orthorhombic lithium thiogallate was studied in SevenNet-0 (machine-learned potential), where its heat of formation equals -1.0 eV per atom.
Within DFT (PBE), tetragonal BaCuZnAs2 (I-4m2) is found to have a near-Fermi-level density of states (DOS, window half-width ≈ 0.4 eV) of 0.402 states/eV per atom.
Within DFT (PBE), rhombohedral ordered PdSi0.75Ge0.25 (R3) is found to have a mixing enthalpy with respect to P213 PdSi and P213 PdGe of 6.382 meV per atom.
Within DFT (PBE), rhombohedral Li2TaNbO6 (R3) is found to have a heat of formation of -2.6 eV per atom.
The (1 0 0) surface of tetragonal PtAl2 (platinum dialuminide) (I4/mcm) (15.2 Å film) was studied in DFT (PBEsol), where its near-Fermi-level density of states (DOS, window half-width ≈ 0.2 eV) equals 0.427 states/eV per atom.
A neutral Ta vacancy in a sheet of TaS2 (36-atom cell, Ta-rich) was studied in WC (remark: doubtful: it includes the strain energy of another functional's geometry), where its ΔEf equals 6.1 eV.
Within MACE-MPA-0+D3(BJ) (machine-learned potential), ZrSn2GeSi2N8 (Pm) is found to have a heat of formation of -0.6 eV per atom.
Within PW91, the (110) surface of Li2CaSi (P4/mmm) (5.0 Å film) (remark: doubtful) is found to have a near-Fermi-level density of states (DOS, window half-width ≈ 0.2 eV) of 0.585 states/eV per atom.
Within MACE-MPA-0 (machine-learned potential), Si-site B (B_Si) (site 3 of 4) in monoclinic ordered Sn0.1Si0.4Ge0.5 (Cm) (1 in 12) is found to have a substitution energy E_sub of 1.1 eV.
Within DFT-LDA, alpha-gallium is found to have a near-Fermi-level density of states (DOS, window half-width ≈ 0.2 eV) of 0.201 states/eV per atom.
monoclinic BiSb3Te6 (Cm) was studied in r2SCAN+D3(BJ), where its a equals 15.59 Å, its unit-cell edge length b equals 4.268 Å and its lattice parameter c equals 10.14 Å.
A 2D form of monoclinic ordered MoS1.5Se0.5 (P21/m) (1 layer) was studied in DFT-LDA, where its cleaving energy equals 0.3 J/m².